{"formula": "Al5CoTaTi", "sg": "No. 123", "case": "cell parameters taken from TiTaNbAl5", "xc": "HSE", "net magnetic moment [μB/atom]": 0.55}
{"formula": "Li2MnSnSe4", "sg": "I-4", "case": "+3% biaxial strain in the (001) plane, other dimensions held", "xc": "HSE", "net magnetic moment [μB/atom]": 0.00}